Computed values

compound & space group & theory & Vzz(Sn) [×10²¹ V/m²] & Sn-site field-gradient asymmetry parameter \\
\hline
C12H9Cl3N2Sn & P-1, no. 2 & r2SCAN+rVV10 & -21.8 & 0.03 \\